Compound, Case, Functional, Remark, Stable defect charge from VBM to CBM of amorphous InGa3Zn2O8 [e]
Ge-on-Ga substitutional defect near the amorphous HfO2/amorphous InGa3Zn2O8 heterointerface, 3.3 Å into the amorphous InGa3Zn2O8 from interface 1, hybrid DFT (HSE06), one site in one model; shallow levels aren't counted; includes a wider rearrangement of the stack, 1
an O vacancy near the interface of amorphous Al2O3 on amorphous InGa3Zn2O8, 0.3 Å into the amorphous InGa3Zn2O8 from interface 1, DFT (r2SCAN), one site in one model; shallow levels aren't counted; includes a wider rearrangement of the stack; a lower structure may be missing, 2